Simulation summary

## KScIn2I5Cl [P1]
DFT (PBEsol) results
bulk modulus K: 12 GPa